Calculated properties

DFT (LDA) gives InB4N4P (R3m, No. 160) a mean density of states in a window of roughly ±0.2 eV centred on E_F of 0.181 states/eV per atom.
DFT (LDA) gives ordered Sn0.5Ge0.5N (I-42d, No. 122) (under 16 GPa pressure) a mean density of states in a window of roughly ±0.2 eV centred on E_F of 0.026 states/eV per atom.
AM05 predicts that ordered Zr0.5Ti0.5H (Pmmm, No. 47) has a mean density of states in a window of roughly ±0.2 eV centred on E_F of 0.567 states/eV per atom and a Fermi-surface average of v_F of 2.915 10⁵ m/s.
LDA (VWN) predicts that the Ti-Bi compound TiBi (P6_3/mmc, No. 194) has a mean density of states in a window of roughly ±0.2 eV centred on E_F of 0.963 states/eV per atom and a Fermi-surface average of v_F of 2.166 10⁵ m/s.